DFT results

When Sr3Al2O6 (Pa-3) is measured, the formation enthalpy is -3544.7 kJ/mol (298 K). PBE0 gives tristrontium aluminate [I4/mmm] a formation energy per atom of -3.00 eV atom⁻¹. r2SCAN meta-GGA gives Ba<sub>4</sub>PtO<sub>6</sub> [R-3c] a formation energy per atom of -2.37 eV atom⁻¹. r2SCAN+U gives ziesite (copper divanadate) a formation energy per atom of -1.79 eV atom⁻¹. r2SCAN meta-GGA gives Sr<sub>4</sub>Se<sub>3</sub> [R-3m] a formation energy per atom of -1.99 eV atom⁻¹.